DFT results

- MoCrC₂ in P3̄m1, trigonal, neutral missing chromium atom (V_{Cr}), 36-atom supercell: DFT (PBEsol) avg. 1NN radial relaxation around the defect (+ outward, − inward) 0.069 Å, greatest distance moved by any host atom 0.084 Å
- SnGe2Si3N8 in Pm, neutral N vacancy (site 5 of 8), 28-atom cell: DFT (PBEsol) avg. 1NN radial relaxation around the defect (+ outward, − inward) -0.060 Å, greatest distance moved by any host atom 0.083 Å
- AlBSb₂ in R3m, rhombohedral, neutral boron antisite on the aluminum site (B_{Al}), 28-atom supercell: DFT (r2SCAN) avg. 1NN radial relaxation around the defect (+ outward, − inward) -0.255 Å, greatest distance moved by any host atom 0.282 Å
- MgCd₃Zn₂O₆ in P3m1, trigonal, neutral cadmium antisite on the zinc site (Cd_{Zn}) (site 1 of 2), 36-atom supercell: DFT (r2SCAN) avg. 1NN radial relaxation around the defect (+ outward, − inward) 0.192 Å, greatest distance moved by any host atom 0.232 Å
- Si₆Ge₅Sn in P1, triclinic, neutral missing silicon atom (V_{Si}) (site 4 of 6), 24-atom supercell: DFT (r2SCAN) avg. 1NN radial relaxation around the defect (+ outward, − inward) -0.588 Å, greatest distance moved by any host atom 2.191 Å
- orthorhombic Ag₃Sn, neutral silver antisite on the tin site (Ag_{Sn}), 32-atom supercell: DFT (PBE) avg. 1NN radial relaxation around the defect (+ outward, − inward) -0.044 Å, greatest distance moved by any host atom 0.060 Å
- Ga₂PAs in P3m1, trigonal, neutral arsenic antisite on the phosphorus site (As_{P}), 36-atom supercell: DFT (PBE) avg. 1NN radial relaxation around the defect (+ outward, − inward) 0.066 Å, greatest distance moved by any host atom 0.076 Å
- GeSi₅N₈ in R3̄m, rhombohedral, neutral missing silicon atom (V_{Si}) (4-fold site), 28-atom supercell: DFT (PBEsol) avg. 1NN radial relaxation around the defect (+ outward, − inward) 0.191 Å, greatest distance moved by any host atom 0.227 Å